Task: estimate the DFT-r2SCAN result for a neutral vacant Al site in hexagonal SrPt3Al2 (P6/mmm, hexagonal) (Al-rich growth conditions).
Answer: formation energy 2.4 eV

Q: What does DFT-HSE06 give for the Al–F complex (Al_Hf–F_i) in monoclinic HfO2 (remark: Al_Hf–F_i can rearrange into a lower defect; F_i can rearrange into a lower defect)?
A: The binding energy (positive if they attract) (Fermi level at mid-gap) is 0.08 eV and the binding energy (positive if they attract) (Fermi level at the conduction band's bottom) is 0.08 eV.

Task: estimate the r²SCAN with HSE06 band edges result for Cl on O's site in Sr2ZnO3 (Pnma) (site 4c at 0.02 0.25 0.4).
Answer: transition level above valence band (+1/0) 4.27 eV and transition level below conduction band (+1/0) 0.03 eV

Q: What does r²SCAN+U give for a (100) slab of tetragonal GaCrTeO6 (P42nm, tetragonal) (terminated by 3 O, with GaCrTe beneath)?
A: The outer atoms move out from slab middle (O) is 0.10 Å.

Task: estimate the DFT-r2SCAN result for a (110) slab of AuCu3-type YSn3 (Pm-3m, cubic) (terminated by half a plane of YSn, with 2 Sn beneath).
Answer: tensile surface stress averaged over directions 1.1 N/m

Q: What does DFT-r2SCAN give for a (21-31) slab of rhombohedral Y3ZrO6 (R-3, rhombohedral) (O-terminated, with 2 O beneath, from the bulk band edges)?
A: The ionization potential is 2.7 eV.

Task: estimate the DFT-r2SCAN result for a neutral vacant Pt site in orthorhombic Ta2Pt3S8 (Pbam, orthorhombic) (2a position, fractional coordinates 0, 0, 0, platinum-rich environment).
Answer: formation energy 2.9 eV

Task: estimate the DFT-HSE06 result for the P–vacancy complex (P_Si–Vac_Si) in beta-Si3N4 (remark: P_Si–v_Si can rearrange into a lower defect).
Answer: net spin moment (charge -3) 0 μB

Task: estimate the r²SCAN with HSE06 band edges result for a vacant In site in trigonal Cu2ScInO4 (P-3m1, trigonal) (in the growth environment that most promotes this defect) (remark: further charges may be stable).
Answer: formation energy with Fermi level in mid gap 3.86 eV

Q: What does DFT-HSE06 give for the (10-10) surface of hexagonal Li3P (P63/mmc) (ending in half a plane of Li over Li2P, from the bulk band edges)?
A: The electron affinity is 2.0 eV.

Task: estimate the DFT-r2SCAN result for a (01-11) slab of trigonal Sr3HfTi2O9 (P-3m1, trigonal) (HfTi2O6-terminated, with Sr3O3 beneath, from the bulk band edges).
Answer: ionization potential 6.1 eV

Task: estimate the r²SCAN+rVV10 result for C22H20Ag2F6N4O6S2 (P-1).
Answer: exfoliation energy without relaxing the layer 20.6 meV/Å², layer spacing in the crystal 7.03 Å and shortest contact between layers 2.42 Å

Q: What does DFT-HSE06 give for a (110) slab of monoclinic ordered AgAlTe1.5S0.5 (C2, monoclinic) (Ag-terminated, with Te beneath, from the bulk band edges)?
A: The ionization potential is 5.7 eV.

Task: estimate the DD-RSH-CAM result for La on Y's site in LaY3O6 (C2) (site 4c at 0.24 0.28 0.74).
Answer: transition level above valence band (0/-1) 5.86 eV and transition level below conduction band (0/-1) 0.69 eV

Q: What does DFT-r2SCAN give for a (10-10) slab of hexagonal UCr6P4 (P-6m2, hexagonal) (Cr-terminated, with 2 Cr beneath)?
A: The work function is 3.8 eV.

Q: What does r²SCAN with HSE06 band edges give for a P dopant on a S site in monoclinic Sc2S3 (C2/m, monoclinic) (crystallographic position 8j, x/a = 0.25, y/b = 0.34, z/c = 0.76)?
A: The unpaired electrons (charge +3) is 0.00, the unpaired electrons (charge +1) is 0.00, the unpaired electrons (charge 0) is 1 and the unpaired electrons (charge -1) is 0.00.